When the N_O-H_i associate in hexagonal lanthanum oxide (charge +1, spin 1/2, on the O site with 6 La at a mean 2.73 Å, about C1 symmetry, nucleus: La with 6 O at 2.32 to 2.76 Å and 1 N at 2.80 Å, 2.8 Å from the atom with the most spin) is calculated with DD-PBE0 on HSE06 geometries (remark: this charge is never the stable one; the isotropic part lacks core polarization), the isotropic ¹³⁹La hyperfine coupling a is -15.0 MHz and the axial ¹³⁹La hyperfine coupling b (A∥ = a + 2b) is -1.07 MHz.